We ran r²SCAN on an O atom (bonded to 2 Ga and 1 Zn; 2.56 Å from the defect) at an O vacancy with one H 2.2 Å away (charge -1; as H on metal; the missing O was bonded to 2 Ga and 1 Zn; the metals nearest to the vacant site are Ga at 1.6 Å, Ga at 1.7 Å, Zn at 2.4 Å, Ga at 3.0 Å and Ga at 3.1 Å) in amorphous gallium zinc oxide with an atomic Ga:Zn ratio of 5:1 (remark: not checked against measurements; a learned potential made the glass; metals trap two of the electrons; without the cell's charged background, about 0.2 eV higher per unit of positive charge; with the core hole its sign may differ) and found that its initial-state O 1s binding energy relative to the average for oxygen in the defect-free film is -0.16 eV and its O 1s binding energy shift in the initial-state approximation, relative to the same atom without the defect is -0.22 eV.

We ran r²SCAN on an O atom (bonded to 4 In; 3.62 Å from the defect) at an O vacancy holding one H (charge -1; as H on metal; the missing O was bonded to 4 In; nearest metals In at 1.7 Å, In at 2.3 Å, In at 2.4 Å, In at 2.7 Å and In at 3.2 Å) in amorphous indium gallium oxide with an atomic In:Ga ratio of 3:1 (remark: not checked against measurements; a learned potential made the glass; it may ionize in a larger cell; metals trap two of the electrons, and in HSE06 such forms are almost never as stable as charge +1; without the cell's charged background, about 0.2 eV higher per unit of positive charge; with the core hole its sign may differ) and found that its initial-state O 1s binding energy relative to the average for oxygen in the defect-free film is -0.27 eV and its O 1s binding energy shift in the initial-state approximation, relative to the same atom without the defect is 0.06 eV.

We ran r²SCAN on an O atom (bonded to 1 Ga and 3 Zn; 3.27 Å from the defect) at an O vacancy holding two H (charge +2; as one H on metal and a hydroxyl; the missing O was bonded to 2 Ga and 1 Zn; nearest metals Ga at 1.9 Å, Ga at 1.9 Å, Ga at 2.9 Å, Zn at 3.0 Å and Zn at 3.3 Å) in amorphous gallium zinc oxide with an atomic Ga:Zn ratio of 1:2 (remark: not checked against measurements; a learned potential made the glass; without the cell's charged background, about 0.2 eV higher per unit of positive charge; with the core hole its sign may differ) and found that its initial-state O 1s binding energy relative to the average for oxygen in the defect-free film is 0.04 eV and its O 1s binding energy shift in the initial-state approximation, relative to the same atom without the defect is -0.21 eV.

When an O atom (bonded to 1 In, 2 Ga and 1 Zn; 3.41 Å from the defect) at an O vacancy (charge 0; the missing O was bonded to 1 In and 2 Ga; nearest metals Ga at 1.6 Å, In at 1.9 Å, Ga at 2.4 Å, Zn at 2.8 Å and In at 3.6 Å) in amorphous InGaZnO_x (In/Ga/Zn molar ratio 1/2/1) is calculated with r²SCAN (remark: not checked against measurements; a learned potential made the glass; with the core hole its sign may differ), the initial-state O 1s binding energy relative to the average for oxygen in the defect-free film is 0.35 eV and the O 1s binding energy shift in the initial-state approximation, relative to the same atom without the defect is -0.17 eV.

When an O atom (of a hydroxyl; neighbours In at 2.18 Å (which has 5 O), In at 2.22 Å (6 O), In at 2.55 Å (6 O); H at 0.971 Å; 0.97 Å from the defect) at interstitial H (charge +1; as a hydroxyl; nearest metals In at 2.6 Å, In at 2.7 Å, In at 2.7 Å, Zn at 2.9 Å and Ga at 2.9 Å) in amorphous In-Ga-Zn oxide (In:Ga:Zn = 5:1:6) is calculated with r²SCAN (remark: not checked against measurements; a learned potential made the glass; includes a lasting rearrangement of the glass; without the cell's charged background, about 0.2 eV higher per unit of positive charge; with the core hole its sign may differ), the initial-state O 1s binding energy relative to the average for oxygen in the defect-free film is 1.11 eV and the O 1s binding energy shift in the initial-state approximation, relative to the same atom without the defect is 1.71 eV.

We ran r²SCAN on an O atom (bonded to 2 In and 1 Ga; 3.60 Å from the defect) at an O vacancy holding two H (charge +2; as one H on metal and a hydroxyl; the missing O was bonded to 1 In and 2 Ga; nearest metals Ga at 1.8 Å, In at 2.2 Å, Ga at 2.5 Å, Ga at 3.4 Å and Ga at 3.8 Å) in amorphous InGaZnO_x (In/Ga/Zn molar ratio 2/3/1) (remark: not checked against measurements; a learned potential made the glass; without the cell's charged background, about 0.2 eV higher per unit of positive charge; with the core hole its sign may differ) and found that its initial-state O 1s binding energy relative to the average for oxygen in the defect-free film is -0.32 eV and its O 1s binding energy shift in the initial-state approximation, relative to the same atom without the defect is 0.12 eV.

We ran r²SCAN on an O atom (bonded to 2 Ga; to 3 Ga without the defect; 1.60 Å from the defect) at interstitial H (charge -1; as a hydroxyl; nearest metals Ga at 2.4 Å, Ga at 2.4 Å, Ga at 2.5 Å, Ga at 3.0 Å and Ga at 3.2 Å) in a-Ga2O3 (remark: not checked against measurements; a learned potential made the glass; metals trap two of the electrons; without the cell's charged background, about 0.2 eV higher per unit of positive charge; with the core hole its sign may differ) and found that its initial-state O 1s binding energy relative to the average for oxygen in the defect-free film is -0.57 eV and its O 1s binding energy shift in the initial-state approximation, relative to the same atom without the defect is -0.75 eV.

We ran r²SCAN on an O atom (bonded to 3 In and 1 Ga; 3.72 Å from the defect) at interstitial H (charge -1; as a hydroxyl; nearest metals In at 2.6 Å, In at 2.7 Å, In at 2.8 Å, Zn at 3.2 Å and In at 3.2 Å) in amorphous InGaZnO_x (In/Ga/Zn molar ratio 4/1/1) (remark: not checked against measurements; a learned potential made the glass; it may ionize in a larger cell; metals trap two of the electrons, and in HSE06 such forms are almost never as stable as charge +1; without the cell's charged background, about 0.2 eV higher per unit of positive charge; with the core hole its sign may differ) and found that its initial-state O 1s binding energy relative to the average for oxygen in the defect-free film is 0.58 eV and its O 1s binding energy shift in the initial-state approximation, relative to the same atom without the defect is 0.12 eV.

We ran r²SCAN on an O atom (bonded to 3 In; 3.33 Å from the defect) at an O vacancy (charge 0; the missing O was bonded to 3 In and 1 Ga; nearest metals In at 1.7 Å, Ga at 1.8 Å, In at 2.2 Å, In at 2.6 Å and Ga at 3.0 Å) in amorphous indium gallium oxide with an atomic In:Ga ratio of 1:1 (remark: not checked against measurements; a learned potential made the glass; with the core hole its sign may differ) and found that its initial-state O 1s binding energy relative to the average for oxygen in the defect-free film is -0.37 eV and its O 1s binding energy shift in the initial-state approximation, relative to the same atom without the defect is -0.11 eV.

When an O atom (bonded to 2 Ga and 1 Zn; 3.09 Å from the defect) at an O vacancy (charge 0; the missing O was bonded to 3 Ga; nearest metals Ga at 2.2 Å, Ga at 2.3 Å, Ga at 2.3 Å, Zn at 2.8 Å and Ga at 3.1 Å) in amorphous InGaZnO_x (In/Ga/Zn molar ratio 1/4/1) is calculated with r²SCAN (remark: not checked against measurements; a learned potential made the glass; includes a lasting rearrangement of the glass; with the core hole its sign may differ), the initial-state O 1s binding energy relative to the average for oxygen in the defect-free film is -0.19 eV and the O 1s binding energy shift in the initial-state approximation, relative to the same atom without the defect is 0.03 eV.

When an O atom (bonded to 3 In and 1 Zn; 3.91 Å from the defect) at an O vacancy (charge +2; the missing O was bonded to 4 In; nearest metals In at 2.3 Å, In at 2.7 Å, In at 2.7 Å, In at 2.9 Å and In at 3.5 Å) in amorphous indium zinc oxide with an atomic In:Zn ratio of 5:1 is calculated with r²SCAN (remark: not checked against measurements; a learned potential made the glass; includes a lasting rearrangement of the glass; without the cell's charged background, about 0.2 eV higher per unit of positive charge; with the core hole its sign may differ), the initial-state O 1s binding energy relative to the average for oxygen in the defect-free film is -0.22 eV and the O 1s binding energy shift in the initial-state approximation, relative to the same atom without the defect is -0.26 eV.

When an O atom (bonded to 1 Ga and 2 Zn; 2.86 Å from the defect) at an O vacancy holding two H (charge 0; as two H on metals; the missing O was bonded to 1 Ga and 3 Zn; nearest metals Zn at 1.9 Å, Zn at 2.0 Å, Zn at 2.5 Å, Ga at 3.2 Å and Zn at 3.3 Å) in amorphous InGaZnO_x (In/Ga/Zn molar ratio 2/1/3) is calculated with r²SCAN (remark: not checked against measurements; a learned potential made the glass; with the core hole its sign may differ), the initial-state O 1s binding energy relative to the average for oxygen in the defect-free film is 0.01 eV and the O 1s binding energy shift in the initial-state approximation, relative to the same atom without the defect is 0.16 eV.

We ran r²SCAN on an O atom (bonded to 3 In and 1 Zn; 3.16 Å from the defect) at interstitial H (charge +1; as a hydroxyl; nearest metals Zn at 2.4 Å, Zn at 2.4 Å, In at 2.7 Å, In at 2.9 Å and Ga at 3.0 Å) in amorphous InGaZnO_x (In/Ga/Zn molar ratio 3/1/1) (remark: not checked against measurements; a learned potential made the glass; without the cell's charged background, about 0.2 eV higher per unit of positive charge; with the core hole its sign may differ) and found that its initial-state O 1s binding energy relative to the average for oxygen in the defect-free film is 0.31 eV and its O 1s binding energy shift in the initial-state approximation, relative to the same atom without the defect is 0.05 eV.

When an O atom (bonded to 1 In and 3 Zn; 3.83 Å from the defect) at an O vacancy holding two H (charge +2; as one H on metal and a hydroxyl; the missing O was bonded to 4 Zn; nearest metals Zn at 1.9 Å, Zn at 2.0 Å, Zn at 2.2 Å, Zn at 2.4 Å and Zn at 2.7 Å) in amorphous indium zinc oxide with an atomic In:Zn ratio of 1:5 is calculated with r²SCAN (remark: not checked against measurements; a learned potential made the glass; without the cell's charged background, about 0.2 eV higher per unit of positive charge; with the core hole its sign may differ), the initial-state O 1s binding energy relative to the average for oxygen in the defect-free film is -0.72 eV and the O 1s binding energy shift in the initial-state approximation, relative to the same atom without the defect is -0.08 eV.

When an O atom (bonded to 4 Zn; 3.41 Å from the defect) at interstitial H (charge -1; as a hydroxyl; nearest metals Zn at 2.4 Å, Zn at 2.5 Å, Zn at 2.6 Å, Zn at 2.8 Å and In at 3.3 Å) in amorphous indium zinc oxide with an atomic In:Zn ratio of 1:1 is calculated with r²SCAN (remark: not checked against measurements; a learned potential made the glass; it may ionize in a larger cell; metals trap two of the electrons, and in HSE06 such forms are almost never as stable as charge +1; without the cell's charged background, about 0.2 eV higher per unit of positive charge; with the core hole its sign may differ), the initial-state O 1s binding energy relative to the average for oxygen in the defect-free film is -0.28 eV and the O 1s binding energy shift in the initial-state approximation, relative to the same atom without the defect is -0.27 eV.

When an O atom (bonded to 3 Ga; to 4 Ga without the defect; 2.92 Å from the defect) at an O vacancy (charge 0; the missing O was bonded to 3 Ga; nearest metals Ga at 1.4 Å, Ga at 1.7 Å, Ga at 2.1 Å, Ga at 3.1 Å and Ga at 3.6 Å) in amorphous indium gallium oxide with an atomic In:Ga ratio of 1:5 is calculated with r²SCAN (remark: not checked against measurements; a learned potential made the glass; with the core hole its sign may differ), the initial-state O 1s binding energy relative to the average for oxygen in the defect-free film is 0.29 eV and the O 1s binding energy shift in the initial-state approximation, relative to the same atom without the defect is 0.21 eV.